Formula; Symmetry; Functional; Compression modulus [GPa]
ScInSSe; #160; DFT-PBEsol; 45
Nb2W2TiC5; #156; DFT-PBEsol; 315